Calculated properties

Q: What does r2SCAN give for F substituting for O (site 2 of 3) in Ba2SrTaO6 (P21/c) (1 in 24)?
A: The unit-cell parameter a is 6.157 Å, the lattice parameter b is 6.157 Å, the length of lattice vector c is 10.58 Å, the average distance from the dopant site to its nearest neighbor is 2.269 Å and the ΔV/V (per-atom volumes) is -0.002 %.

Task: estimate the r2SCAN result for a Pb(In) center (next to 4 As) in In4As3Sb (#25) (substitution level 1/16).
Answer: unit-cell parameter a 4.421 Å, lattice parameter b 8.853 Å, length of lattice vector c 6.245 Å, ⟨d_NN⟩ (dopant site, 4-fold coordination) 2.811 Å and ΔV/V (per-atom volumes) 1.337 %

Q: What does r2SCAN give for Cr substituting for Mn in Zr2VMnGe2 (P-4m2) (1 in 4) (remark: doubtful)?
A: The unit-cell parameter a is 3.772 Å, the length of lattice vector c is 7.219 Å, the ⟨d_NN⟩ (dopant site, 8-fold coordination) is 2.617 Å and the ΔV/V (per-atom volumes) is 0.044 %.

Task: estimate the HSE06 result for BiTaO4 (bismuth tantalate) (#30).
Answer: unit-cell parameter a 5.446 Å, lattice parameter b 5.277 Å and length of lattice vector c 5.739 Å